Computed values

PBEsol run on C1 Nb2 O2, sheet, biaxially strained in plane by -2% finished: average nearest-neighbor distance = 2.086 Å, thickness between the outermost atoms = 4.706 Å, shortest Nb nearest-neighbour distance = 2.067 Å, distance from Nb to its farthest first-shell neighbor = 2.163 Å
rev-vdW-DF2 run on Al2PCl (space group P3m1), on the lattice of Ga2PCl finished: average nearest-neighbor distance = 2.502 Å, ⟨dNN⟩ (Al site, 3-fold coordination) = 2.509 Å
rev-vdW-DF2 run on trigonal Se1 Te1 V1 (space group P-3m1, trigonal), lattice parameters set to MoSeTe values finished: average nearest-neighbor distance = 2.557 Å, ⟨dNN⟩ (V site, 6-fold coordination) = 2.595 Å
PBEsol run on tantalum(IV) selenide, sheet, uniaxial strain of -2% in the sheet plane, transverse to the shortest primitive vector finished: average nearest-neighbor distance = 2.570 Å, thickness between the outermost atoms = 3.353 Å, shortest Se nearest-neighbour distance = 2.570 Å, distance from Se to its farthest first-shell neighbor = 2.589 Å, lateral strain ε_lat (in-plane) = 0.811 %
PBEsol run on orthorhombic Cd3 Pb2 Pt3 (space group Pmm2, orthorhombic), lattice parameters set to Pt3Cd3Sn2 values finished: average nearest-neighbor distance = 2.791 Å, mean first-shell distance at the Pb site = 3.061 Å
r2SCAN run on zirconium(II) chloride, sheet finished: average nearest-neighbor distance = 2.624 Å, thickness between the outermost atoms = 3.827 Å, unit-cell parameter a = 3.324 Å, b = 6.212 Å, ⟨dNN⟩ (Cl site, 3-fold coordination) = 2.643 Å
PBEsol run on anatase HfO2 (space group I41/amd) (remark: doubtful) finished: average nearest-neighbor distance = 2.046 Å, unit-cell parameter a = 3.966 Å, shortest interatomic distance involving Hf = 2.046 Å
PBE run on molybdenum(IV) sulfide, sheet, biaxially strained in plane by +1% finished: average nearest-neighbor distance = 2.423 Å, thickness between the outermost atoms = 3.448 Å, shortest Mo nearest-neighbour distance = 2.394 Å, distance from Mo to its farthest first-shell neighbor = 2.792 Å
PBE run on IrIn (space group Pm-3m), +3% biaxial strain in the (001) plane, other dimensions held finished: average nearest-neighbor distance = 2.877 Å, shortest Ir nearest-neighbour distance = 2.877 Å, distance from Ir to its farthest first-shell neighbor = 2.877 Å
PBE run on orthorhombic Nb1 O8 Ti1 V2 (space group Pmmm, orthorhombic), uniaxial [100] strain of +1.6%, laterally clamped finished: average nearest-neighbor distance = 1.988 Å, shortest O nearest-neighbour distance = 1.978 Å, distance from O to its farthest first-shell neighbor = 2.002 Å
r2SCAN run on tetragonal bismuth tetroxide (space group P4_2/mnm, tetragonal), uniaxial [001] strain of +3.6%, laterally clamped finished: average nearest-neighbor distance = 2.242 Å, shortest Bi nearest-neighbour distance = 2.242 Å, distance from Bi to its farthest first-shell neighbor = 2.290 Å
PBE run on orthorhombic diindium tritelluride (space group Imm2, orthorhombic), uniaxial [001] strain of +3%, laterally clamped finished: average nearest-neighbor distance = 2.812 Å, shortest Te nearest-neighbour distance = 2.769 Å, distance from Te to its farthest first-shell neighbor = 2.901 Å
PBE run on Ga2SeS, sheet, +3% biaxial strain in its plane finished: average nearest-neighbor distance = 2.426 Å, thickness between the outermost atoms = 4.819 Å, shortest Se nearest-neighbour distance = 2.510 Å, distance from Se to its farthest first-shell neighbor = 2.527 Å
PBE run on cubic Nd1 O3 Ru1 (space group Pm-3m, cubic), lattice parameters set to NdCoO3 values finished: average nearest-neighbor distance = 2.052 Å, ⟨dNN⟩ (Ru site, 6-fold coordination) = 1.895 Å
r2SCAN run on W3Mo5N8 (space group P-6m2), -2.25% biaxial strain in the (0001) plane, other dimensions held finished: average nearest-neighbor distance = 2.133 Å, shortest Mo nearest-neighbour distance = 2.111 Å, distance from Mo to its farthest first-shell neighbor = 2.187 Å
PBE run on SiO2 (space group P6222), -2.25% uniaxial strain along [0001], other dimensions held finished: average nearest-neighbor distance = 1.614 Å, shortest Si nearest-neighbour distance = 1.614 Å, distance from Si to its farthest first-shell neighbor = 1.614 Å
PBE run on monoclinic C6 Hf3 Nb1 Ti2 (space group C2/m, monoclinic), +1% biaxial strain in (001), no Poisson relaxation finished: average nearest-neighbor distance = 2.254 Å, shortest Ti nearest-neighbour distance = 2.221 Å, distance from Ti to its farthest first-shell neighbor = 2.259 Å
PBEsol run on PbTl2GeTe2, sheet, -2.4% uniaxial strain along a shortest lattice vector finished: average nearest-neighbor distance = 2.777 Å, thickness between the outermost atoms = 9.258 Å, shortest Tl nearest-neighbour distance = 2.651 Å, distance from Tl to its farthest first-shell neighbor = 2.904 Å, lateral strain ε_lat (in-plane) = 0.700 %
PBE run on Bi1 In1 Sn1 Te4, sheet finished: average nearest-neighbor distance = 3.069 Å, thickness between the outermost atoms = 10.99 Å, unit-cell parameter a = 4.413 Å, ⟨dNN⟩ (In site, 6-fold coordination) = 3.079 Å
PBE run on trigonal Al1 In2 P3 (space group P3m1, trigonal), uniaxial [0001] strain of +1.6%, laterally clamped finished: average nearest-neighbor distance = 2.486 Å, shortest In nearest-neighbour distance = 2.549 Å, distance from In to its farthest first-shell neighbor = 2.608 Å
PBEsol run on tetragonal Ga1 N3 Y2 (space group I4/mmm, tetragonal), lattice parameters set to Y2InN3 values finished: average nearest-neighbor distance = 2.242 Å, ⟨dNN⟩ (Ga site, 6-fold coordination) = 2.353 Å
PBE run on K2Sn2CS (space group P3m1), +6.75% shear strain between [1-100] and [0001] finished: average nearest-neighbor distance = 2.675 Å, shortest C nearest-neighbour distance = 2.282 Å, distance from C to its farthest first-shell neighbor = 2.284 Å
PBEsol run on hafnium nitride bromide, sheet, biaxially strained in plane by +2% finished: average nearest-neighbor distance = 2.335 Å, thickness between the outermost atoms = 5.748 Å, shortest N nearest-neighbour distance = 2.135 Å, distance from N to its farthest first-shell neighbor = 2.157 Å
PBE run on PtCo2Ni (space group P4/mmm), on the lattice of FeCo2Ni finished: average nearest-neighbor distance = 2.493 Å, ⟨dNN⟩ (Pt site, 12-fold coordination) = 2.503 Å
PBEsol run on Se4 Sn1 Ti1, sheet finished: average nearest-neighbor distance = 2.583 Å, thickness between the outermost atoms = 3.149 Å, unit-cell parameter a = 3.583 Å, b = 6.513 Å, ⟨dNN⟩ (Ti site, 6-fold coordination) = 2.563 Å
r2SCAN run on Hf2GeSiO8 (space group Cmm2), +5.4% shear strain between [001] and [100] finished: average nearest-neighbor distance = 1.866 Å, shortest O nearest-neighbour distance = 1.763 Å, distance from O to its farthest first-shell neighbor = 2.108 Å
PBE run on Ga2Al2N3As (space group Cm), +1.5% uniaxial strain along [001], other dimensions held finished: average nearest-neighbor distance = 2.019 Å, shortest As nearest-neighbour distance = 2.307 Å, distance from As to its farthest first-shell neighbor = 2.313 Å
PBEsol run on monoclinic Ge1 N8 Si2 Sn3 (space group Pm, monoclinic), +2.4% biaxial strain in (001), no Poisson relaxation finished: average nearest-neighbor distance = 1.861 Å, shortest Sn nearest-neighbour distance = 2.006 Å, distance from Sn to its farthest first-shell neighbor = 2.122 Å
r²SCAN+rVV10 run on orthorhombic S1 Se1 Sn2 (space group Amm2, orthorhombic), lattice parameters set to Pb2SSe values finished: average nearest-neighbor distance = 2.622 Å, ⟨dNN⟩ (Sn site, 5-fold coordination) = 2.954 Å
LDA run on orthorhombic Re1 Ta1 (space group Cmmm, orthorhombic), uniaxial [010] strain of +1%, laterally clamped finished: average nearest-neighbor distance = 2.705 Å, shortest Ta nearest-neighbour distance = 2.705 Å, distance from Ta to its farthest first-shell neighbor = 2.767 Å
PBEsol run on zirconium(IV) sulfide, sheet finished: average nearest-neighbor distance = 2.547 Å, thickness between the outermost atoms = 2.899 Å, unit-cell parameter a = 3.628 Å, ⟨dNN⟩ (S site, 3-fold coordination) = 2.547 Å
PBEsol run on CuZn2As2O8 (space group P-1), +2.25% biaxial strain in the (010) plane, other dimensions held finished: average nearest-neighbor distance = 1.772 Å, shortest Cu nearest-neighbour distance = 1.910 Å, distance from Cu to its farthest first-shell neighbor = 2.020 Å